DFT (LDA) predicts that Cu₃Ga₂InTe₆ [Cm, #8] (remark: doubtful: it includes the strain energy of another functional's geometry) has an alloy formation enthalpy from the R3m parent compounds CuGaTe₂ and CuInTe₂ of 0.117 meV per atom.
DFT (LDA) gives CdB2O4 [Cccm] (-0.8% uniaxial strain along [100]) a calculated band gap of 2.9 eV.
PBEsol+D3 predicts that InTe [P6̄m2, #187] (remark: doubtful: it includes the strain energy of another functional's geometry) has a ΔEf of -0.3 eV atom⁻¹. When InTe (I4/mcm) is measured, the formation enthalpy is -17.2 kcal/mol (298 K).
DFT-PBEsol gives LiNaS [F4̄3m, #216] a V/N of 19 Å³ per atom.
r²SCAN+D4 predicts that AgGaS₄Zn₂ [I4̄2m, #121] has an effective mass of electrons of 0.19 m_0.
DFT-r2SCAN gives Mo4AuC2As [P-6m2] a V/N of 14 Å³ per atom.
DFT-r2SCAN predicts that BaLi₂Pd [R3̄m, #166] has a minimum optical phonon frequency ω_min at the Γ point (imaginary modes negative) of -34.36 1/cm.
DFT-PBEsol predicts that Zr5In3 [Cmmm] has a ΔEf of -0.3 eV atom⁻¹.
DFT-r2SCAN predicts that MAX-phase CGaMo₂ (uniaxial [11̄00] strain of +1%) (remark: without LO-TO splitting) has a highest phonon wavenumber at q = 0 (without LO–TO splitting) of 604 1/cm.
DFT-HSE06 gives BMg₂N₃Zn [P6₃/mmc, #194] a calculated band gap of 2.1 eV.
DFT-HSE06 gives O₈SnTi₃ [C222, #21] a highest Γ-point phonon frequency of the simulation cell of 833.8 1/cm and an alloy formation enthalpy from the I41/amd parent compounds TiO₂ and SnO₂ of 21.83 meV per atom.
DFT-HSE06 predicts that AlCu₂Ni [P4/mmm, #123] (remark: doubtful: it includes the strain energy of another functional's geometry) has a ΔEf of -0.3 eV atom⁻¹.
DFT-PBEsol predicts that AuInZr [P6₃mc, #186] has a V/N of 20 Å³ per atom.
r²SCAN+D3(BJ) gives ordered BiSI₀.₅Cl₀.₅ [Pm, #6] a calculated band gap of 2.0 eV.
HSE12s gives Ir₃Ru [Pm3̄m, #221] a V/N of 14 Å³ per atom.
DFT-PBEsol predicts that AgAuCs₂S₄Ti [C222, #21] (at a pressure of 1 GPa) has a minimum optical phonon frequency ω_min at the Γ point (imaginary modes negative) of 36.34 1/cm, a mean electronic dielectric constant ε∞ of 5.869 and a static refractive index n(0) averaged over directions of 2.422.